Simulation summary

amorphous InGaZnO<sub>4</sub>, In atom (neighbours O at 2.10, 2.11, 2.14 and 2.14 Å; nearest metal In at 2.93 Å; 1.91 Å from the defect) at an O vacancy (charge +1; the missing O was bonded to 2 In and 1 Zn; nearest metals In at 1.9 Å, In at 1.9 Å, Zn at 2.9 Å, Zn at 3.4 Å and Ga at 3.6 Å) by r²SCAN (remark: a learned potential made the glass; this form is never the stable one in HSE06) => s-like net spin within the atom's PAW radius 0.037 electrons, p-orbital spin population in the atom's PAW sphere 0.075 electrons, local d spin magnetization in the PAW sphere 0.014 electrons